Within r2SCAN meta-GGA, an O vacancy near the interface of SiO₂ on the ±c polar faces of 4H-SiC (3.1 Å from interface 1 on the amorphous SiO₂ side, Si-face (0001) 4H-SiC/SiO₂ interface) (remark: one site in one model; the same calculation in HSE06 missed its lab check) is found to have a transition level above valence band of 4H-SiC (+2/0) of 0.16 eV.